Simulation summary

Crystal & Symmetry & Case & Functional & Remark & Specific surface energy [J m⁻²] \\
\hline
Zr2TaMoC4 & R3m & (11-20) surface, 8.0 Å film & hybrid DFT (HSE06) & doubtful: it includes the strain energy of another functional's geometry & 3.05 \\